Calculated properties

With B2GP-PLYP-D3(BJ)//ωB97X-D3(BJ), we obtain for gaseous Co(CO)2(NO)(NH3) (name: amminedicarbonyl(nitrosyl)cobalt) (remark: not checked against measurements) an adiabatic ionization energy of 6.69 eV.